First-principles data

Within r²SCAN, tetragonal ThRhSiH (#129) is found to have an electric field gradient Vzz at Th of -1.52 ×10²¹ V/m², a quadrupole asymmetry parameter for thorium of 0.00, a Th quadrupolar coupling magnitude of 114 MHz, a highest nuclear quadrupole resonance frequency of thorium of 34.3 MHz, an electric field gradient Vzz at Rh of -4.29 ×10²¹ V/m² and a quadrupole asymmetry parameter for rhodium of 0.00.
Within r²SCAN, tetragonal TaW2 (#139) is found to have an electric field gradient Vzz at Ta of 1.79 ×10²¹ V/m², a quadrupole asymmetry parameter for tantalum of 0.00, a Ta quadrupolar coupling magnitude of 137 MHz, a highest nuclear quadrupole resonance frequency of tantalum of 29.3 MHz, an electric field gradient Vzz at W of -0.19 ×10²¹ V/m² and a quadrupole asymmetry parameter for tungsten of 0.00.
orthorhombic ScAu3 (#59) was studied in r²SCAN, where its electric field gradient Vzz at Sc equals 0.64 ×10²¹ V/m², its quadrupole asymmetry parameter for scandium equals 0.49, its Sc quadrupolar coupling magnitude equals 3.43 MHz and its highest nuclear quadrupole resonance frequency of scandium equals 0.717 MHz.
Within r2SCAN+rVV10, In2GeI8 (C2/m) is found to have an electric field gradient Vzz at In of -4.96 ×10²¹ V/m², a quadrupole asymmetry parameter for indium of 0.91, an In quadrupolar coupling magnitude of 92.6 MHz, a highest nuclear quadrupole resonance frequency of indium of 14.3 MHz, an electric field gradient Vzz at Ge of 2.15 ×10²¹ V/m² and a quadrupole asymmetry parameter for germanium of 0.32.
Within r2SCAN+rVV10, monoclinic sulfuric acid (#15) is found to have an electric field gradient Vzz at H of 2.95 ×10²¹ V/m², a quadrupole asymmetry parameter for hydrogen of 0.15, a H quadrupolar coupling magnitude of 0.204 MHz, a highest nuclear quadrupole resonance frequency of hydrogen of 0.160 MHz, an electric field gradient Vzz at S of -5.40 ×10²¹ V/m² and a quadrupole asymmetry parameter for sulfur of 0.63.
cubic CaNi4Bi12 (#204) was studied in r2SCAN+rVV10, where its electric field gradient Vzz at Ca equals 0.00 ×10²¹ V/m², its electric field gradient Vzz at Ni equals -0.61 ×10²¹ V/m², its quadrupole asymmetry parameter for nickel equals 0.00, its Ni quadrupolar coupling magnitude equals 2.41 MHz, its highest nuclear quadrupole resonance frequency of nickel equals 1.20 MHz and its electric field gradient Vzz at Bi equals -22.5 ×10²¹ V/m².
Within r²SCAN, PdPt3Si4 (Pm) is found to have an electric field gradient Vzz at Pd of 3.21 ×10²¹ V/m², a quadrupole asymmetry parameter for palladium of 0.50, a Pd quadrupolar coupling magnitude of 51.3 MHz and a highest nuclear quadrupole resonance frequency of palladium of 14.7 MHz.
Within r²SCAN, monoclinic BaPbO2 (#14) is found to have an electric field gradient Vzz at Ba of 6.89 ×10²¹ V/m², a quadrupole asymmetry parameter for barium of 0.25, a Ba quadrupolar coupling magnitude of 39.3 MHz, a highest nuclear quadrupole resonance frequency of barium of 19.9 MHz, an electric field gradient Vzz at Pb of -34.0 ×10²¹ V/m² and a quadrupole asymmetry parameter for lead of 0.38.